Calculated properties

According to r2SCAN meta-GGA, Cl solute at the (11$\bar{2}$1)[1$\bar{1}$00] symmetrical tilt grain boundary in hcp Ru (solute on the Ru site 1.9 Å away from the interface plane, boundary area of 0.84 nm² per solute atom) (remark: this method missed its lab check) has a segregation energy from substitutional solution in bulk ruthenium (negative when the solute is bound) of -0.67 eV.